1. rhombohedral Ti2Au2C [R-3m]: DFT (LDA) (remark: doubtful: it includes the strain energy of another functional's geometry) ΔHf -0.6 eV per atom